formula; symmetry; system; theory; remark; result
diamond-cubic Ge; Fd-3m; interstitial Zn, at the measured lattice, charge +1, spin 1/2, about Td symmetry, nucleus: Ge with 4 Ge at 2.44 to 2.45 Å, 10.11 Å from the atom with the most spin, mean of 12 alike; DD-PBE0 on HSE06 geometries; "probably depends on the cell's size; the isotropic part lacks core polarization"; "isotropic component of the germanium-73 hyperfine tensor -3.24 MHz; anisotropic ⁷³Ge hyperfine coupling constant b (A∥ = a + 2b) -0.12 MHz"
hydroxylated monoclinic HfO2(-111) with terminal and bridging OH densities of 2.3 and 2.3 nm⁻² respectively; -; "band of the antisymmetric Al-C stretch of CH2 bonded to Al and C (mixed with the bend of OH bonded to Al and Hf; one mode per cell) at the reacting site after the step O-H* + AlEt3 → O-AlEt2* + C2H6, 1.3 nm² per periodic cell"; r²SCAN+rVV10; the product may have lower forms; "average length of the stretching bonds 1.985 angstrom; interatomic force constant along the bond axis, from the Cartesian Hessian 10.6 eV/Å²; participation of the named motion in the band 44 %"
α-cristobalite SiO2(101) surface with 4.9 single silanol groups per nm²; -; "band of the skeletal bend at C bonded to O and Ru (mixed with the skeletal bend at Ru bonded to six C and O; the highest in wavenumber of 3 such; 2 modes per cell) at the reacting site after the step Ru(chd)(CO)3 → Ru(chd)(CO)2* + CO (chd = 1,3-cyclohexadiene), 1.6 nm² per periodic cell"; PBEsol; "such values missed their lab check in r2SCAN+rVV10; the product may have lower forms"; harmonic band position averaged over modes with intensities as weights 572 cm^-1
gallium monophosphide (GaP); -; Zr atom occupying a Ga lattice site, charge -1, spin 1, about Td symmetry, nucleus: P with 4 Ga at 2.35 to 2.36 Å, 5.98 Å from the atom with the most spin, mean of 12 alike; HSE06; the isotropic part lacks core polarization; "³¹P A-tensor principal component of least magnitude 6.85 MHz; intermediate-magnitude principal value of the ³¹P hyperfine tensor 7.06 MHz; ³¹P principal hyperfine coupling constant (largest in magnitude) 9.07 MHz"
Pb adatom on bare TiN(100); -; -; rev-vdW-DF2; "the same calculation in r2SCAN+rVV10 missed its lab check on metal adatoms; the program warned about an electronic state"; E_ads (vs. isolated atom, negative = bound) -2.532 eV
a-InGaZnO4; -; reaction Ga-O + NH3 → Ga-NH2 + H-O of one molecule with one Ga-O bond, for a representative 1.84 Å bond between the Ga under attack (bound to 4 O) and the leaving-group O (bound to 2 Ga and 1 Zn, at 115° and 122° to the bond); r²SCAN+rVV10; "this method missed its lab check on reaction energies; a learned potential made the glass; other bonds change too; the search is unsure in glasses with a metal; the attacked bond doesn't fully break; includes a lasting rearrangement of the glass"; "reaction free energy (25 °C, 1 bar of each gas) 2.09 eV; reaction free energy (400 °C, 1 bar of each gas) 2.78 eV; reaction free energy (900 °C, 1 bar of each gas) 3.66 eV"
the reaction Al(N(CH3)2)3* → Al(N(CH3)2)2* + N(CH3)2* on Al/Ni-terminated NiAl(110) precovered with 2.4 acac per nm²; -; 1.64 nm² cell, acac: acetylacetonate; r²SCAN+rVV10//rev-vdW-DF2; the same calculation in rev-vdW-DF2 missed its lab check on clean surfaces' barriers; "energy barrier for the surface reaction from the adsorbed initial state 0.84 eV; apparent activation barrier, referenced to the gas-phase reactant -0.14 eV; transition-state destabilisation relative to the clean surface, both energies referenced to the gas (positive = less stable) 1.88 eV"
amorphous In-Ga oxide (In:Ga = 1:2); -; "O atom (neighbours Ga at 1.87 Å (which has 4 O), In at 2.11 Å (5 O), In at 2.19 Å (6 O); 2.53 Å from the defect) at an O vacancy (charge +2; the missing O was bonded to 3 Ga; nearest metals Ga at 1.9 Å, Ga at 2.2 Å, Ga at 2.6 Å, In at 2.8 Å and Ga at 3.1 Å), 1 eV broadening, energy scale calibrated to ZnO's measured peak"; r²SCAN with a full core hole; "not checked against measurements; a learned potential made the glass; includes a lasting rearrangement of the glass"; "peak absorption cross section at the oxygen K edge (1st peak out of 3) 0.93 Mb; O K-edge XAS peak cross-section (peak 2 of 3) 1.04 Mb; maximum cross-section of the 3rd of 3 peaks in the O K-edge absorption spectrum 0.30 Mb"